Simulation summary

single Zn-for-Ti substitution 0.6 Å deep in the Si/Ti-terminated C54-TiSi2(131) slab, axes a < b < c by RPBE on rescaled rev-vdW-DF2 geometries (remark: the same calculation in rev-vdW-DF2 missed its lab check on pure metals) -> substitution energy (Zn taken from solid Zn, Ti returned to solid Ti) 2.23 eV, segregation energy (from the like site 4.6 Å deep, negative if this site is favored) -0.78 eV
orthorhombic antimony trisulfide, zinc interstitial defect (Zn_i) by r2SCAN+rVV10 with HSE06 band edges (remark: a lower state may be missing) -> zero phonon line (electron capture at charge +1) 1.08 eV, relaxation energy (electron capture at charge +1) 0.99 eV
reaction AlH2(Me-amd)* → AlH(Me-amd)* + H* on Al-terminated Ni2Al3(10-11), Me-amd: N,N'-dimethylacetamidinate by RPBE//rev-vdW-DF2 (remark: this method puts whole depositions too far uphill) -> reaction energy (each species adsorbed separately) -0.24 eV
amorphous In-Ga oxide (In:Ga = 1:2), In atom (bonded to 5 O; 3.30 Å from the defect) at interstitial H (charge +1; as a hydroxyl; nearest metals Ga at 2.3 Å, In at 2.7 Å, Ga at 3.1 Å, In at 3.3 Å and Ga at 3.3 Å) by HSE06 on r2SCAN geometries (remark: such values missed their lab check, which had only other elements; a learned potential made the glass) -> quadrupole coupling C_Q of ¹¹⁵In 249 MHz
m-zirconia, titanium–oxygen complex (Ti_Zr–O_i), charge -1, spin 1/2, about C1 symmetry, nucleus: Zr with 7 O at 2.06 to 2.28 Å, 3.2 Å from the atom with the most spin by r2SCAN on HSE06 geometries (remark: this charge is never the stable one; the isotropic part is numerically unsure by about 3 MHz; the isotropic part lacks core polarization; in a test radical the isotropic part was over 25% off the all-electron value) -> isotropic ⁹¹Zr hyperfine coupling a 6.36 MHz
hydroxylated rutile SnO2 (110) surface (4.7 terminal OH/nm², 4.7 bridging OH/nm²) after Br substitution of 4.7 OH/nm², reaction OH(surface) + 1/2 Br2(g) → Br(surface) + 1/2 O2(g) + 1/2 H2(g), 1.29 nm² cell by rev-vdW-DF2//r2SCAN+rVV10 (remark: not checked against measurements; sensitive to the slab's thickness) -> mean reaction energy (from zero up to this coverage) 1.71 eV
Cu (Fm-3m), Rh-F pair (Rh on Cu's site and F on Cu's site), 108-site supercell by r²SCAN (remark: not checked against measurements; only an order of magnitude, with no vibrational entropy) -> log10 of the equilibrium pairing constant (the pairs' concentration over the product of the lone atoms', all per host atom, in dilute solution at 100 °C) 0.6, log10 of the equilibrium pairing constant (the pairs' concentration over the product of the lone atoms', all per host atom, in dilute solution at 400 °C) 0.5
TaSi2 (P6222), Cr migration by the vacancy mechanism, on Ta's site, paired with a vacancy of Ta by optB86b-vdW on r2SCAN geometries (remark: not checked against measurements) -> solute-vacancy binding energy (positive if they attract) 0.24 eV